First-principles data

* a-SiO$_2$ (4.1 OH/nm²), reaction O-[C3H9Si]* + Si(OH)(OtBu)3 → O-Si(OtBu)3* + [C3H9Si]OH (Si(OH)(OtBu)3 = tris(tert-butoxy)(hydroxy)silane) at a full inhibitor layer of (dimethylamino)trimethylsilane (bound by SiMe3(NMe2) + H* → SiC3H9* + C2H7N; 2.8 per nm²), surface cell area 1.45 nm², p = 10 Pa: transition-state theory on HSE06-D3(BJ)//r2SCAN+rVV10 (remark: not checked against measurements; from a constrained structure, not a true saddle; one patch of a glass that a learned potential made; the final products' energy is unknown; the slab has a lower form; with estimated vibrations) lg(r$_{net}$ / s⁻¹) per site, competing pathways excluded, T = 150 °C -40.5, lg(r$_{net}$ / s⁻¹) per site, competing pathways excluded, T = 250 °C -33.4, lg(r$_{net}$ / s⁻¹) per site, competing pathways excluded, T = 350 °C -28.5
* clean Ru(0001) surface, reaction Co(CO)3(NO) → Co(CO)2(NO)* + CO* at a full inhibitor layer of (dimethylamino)trimethylsilane (bound by SiMe3(NMe2) → SiC5H14N* + ½ H2; 1.9 per nm²), less one molecule per cell,, surface cell area 1.57 nm², p = 10 Pa: transition-state theory on r2SCAN+rVV10 (remark: not checked against measurements; an unconfirmed saddle; with estimated vibrations) lg(r$_{net}$ / s⁻¹) per site, competing pathways excluded, T = 150 °C 4.3, lg(r$_{net}$ / s⁻¹) per site, competing pathways excluded, T = 250 °C 4.2, lg(r$_{net}$ / s⁻¹) per site, competing pathways excluded, T = 350 °C 4.0
* clean TiN(100) surface, reaction Ru(EtCp)2 → C14H17Ru* + H* (by C-H scission, on the surface's metal atoms; Ru(EtCp)2 = bis(ethylcyclopentadienyl)ruthenium) at a full inhibitor layer of 1-octanethiol (bound by OctSH → C8H17S* + ½ H2; 5.6 per nm²), less one molecule per cell,, surface cell area 1.78 nm², p = 10 Pa: transition-state theory on optB88-vdW//r2SCAN+rVV10 (remark: not checked against measurements; from a constrained structure, not a true saddle; the final products' energy is unknown; the reference layer relaxed to a lower form; with estimated vibrations) lg(r$_{net}$ / s⁻¹) per site, competing pathways excluded, T = 150 °C -27.7, lg(r$_{net}$ / s⁻¹) per site, competing pathways excluded, T = 250 °C -22.6, lg(r$_{net}$ / s⁻¹) per site, competing pathways excluded, T = 350 °C -19.1
* HfO$_2$($\bar{1}$11) (monoclinic, hydroxylated, terminal OH 2.3/nm², bridging OH 2.3/nm²), reaction O-H* + Hf(NMe2)4 → O-Hf(NMe2)3* + HNMe2 (Hf(NMe2)4 = tetrakis(dimethylamido)hafnium) at a full inhibitor layer of (dimethylamino)trimethylsilane (bound by SiMe3(NMe2) + H* → SiC3H9* + C2H7N; 3.1 per nm²), surface cell area 1.31 nm², p = 10 Pa: transition-state theory on r2SCAN+rVV10 (remark: not checked against measurements; from a constrained structure, not a true saddle; the final products' energy is unknown; with estimated vibrations) lg(r$_{net}$ / s⁻¹) per site, competing pathways excluded, T = 150 °C -53.9, lg(r$_{net}$ / s⁻¹) per site, competing pathways excluded, T = 250 °C -45.3, lg(r$_{net}$ / s⁻¹) per site, competing pathways excluded, T = 350 °C -39.4
* clean W(110) surface, reaction Ru(tmm)(CO)3 → Ru(tmm)(CO)2* + CO* (Ru(tmm)(CO)3 = tricarbonyl(trimethylenemethane)ruthenium) at a full inhibitor layer of butanethiol (bound by BuSH → C4H9S* + ½ H2; 6.1 per nm²), surface cell area 1.48 nm², p = 10 Pa: transition-state theory on optB88-vdW//r2SCAN+rVV10 (remark: not checked against measurements; from a constrained structure, not a true saddle; the final products' energy is unknown; the inhibitors move aside, over an unknown barrier; the top may be a constrained point on the way into the layer; with estimated vibrations) lg(r$_{net}$ / s⁻¹) per site, competing pathways excluded, T = 150 °C -72.3, lg(r$_{net}$ / s⁻¹) per site, competing pathways excluded, T = 250 °C -59.1, lg(r$_{net}$ / s⁻¹) per site, competing pathways excluded, T = 350 °C -50.1
* β-phase Si$_3$N$_4$ (0001) facet with areal densities [Si-H] = 6.0 nm⁻² and [NH] = 6.0 nm⁻², reaction Si-H* + HfCp(NMe2)3 → Si-NMe2* + HfH(C5H5)(NMe2)2 (HfCp(NMe2)3 = (cyclopentadienyl)tris(dimethylamido)hafnium), surface cell area 1.50 nm², p = 10 Pa: transition-state theory on r2SCAN+rVV10 (remark: this method missed its lab check on sticking probabilities; with estimated vibrations) lg(r$_{net}$ / s⁻¹) per site, competing pathways excluded, T = 150 °C -17.4, lg(r$_{net}$ / s⁻¹) per site, competing pathways excluded, T = 250 °C -15.2, lg(r$_{net}$ / s⁻¹) per site, competing pathways excluded, T = 350 °C -13.7, lg(r$_{net}$ / s⁻¹) per site, competing pathways excluded, T = 450 °C -12.6
* clean Cu(111) surface, reaction Ru(EtCp)2 → Ru(EtCp)* + EtCp* (Ru(EtCp)2 = bis(ethylcyclopentadienyl)ruthenium) at a full inhibitor layer of butyltrihydroxysilane (bound by Si(nBu)(OH)3 → SiC4H11O3* + ½ H2; 5.4 per nm²), surface cell area 1.48 nm², p = 10 Pa: transition-state theory on optB88-vdW//r2SCAN+rVV10 (remark: not checked against measurements; a surface atom is drawn up, over an unknown barrier; from a constrained structure, not a true saddle; the final products' energy is unknown; the reference layer relaxed to a lower form; with estimated vibrations) lg(r$_{net}$ / s⁻¹) per site, competing pathways excluded, T = 150 °C -43.1, lg(r$_{net}$ / s⁻¹) per site, competing pathways excluded, T = 250 °C -35.0, lg(r$_{net}$ / s⁻¹) per site, competing pathways excluded, T = 350 °C -29.4
* a-Al$_2$O$_3$ (7.2 OH/nm²), reaction Ru(PhEt)(Et-chd) → Ru(PhEt)* + Et-chd (Ru(PhEt)(Et-chd) = (1-ethyl-1,4-cyclohexadiene)(ethylbenzene)ruthenium), surface cell area 1.11 nm², p = 10 Pa: transition-state theory on r2SCAN+rVV10 (remark: this method missed its lab check on sticking probabilities; a lower path may exist; an upper limit; from a constrained structure, not a true saddle; one patch of a glass that a learned potential made; the slab has a lower form; with estimated vibrations) lg(r$_{net}$ / s⁻¹) per site, competing pathways excluded, T = 150 °C -19.1, lg(r$_{net}$ / s⁻¹) per site, competing pathways excluded, T = 250 °C -15.9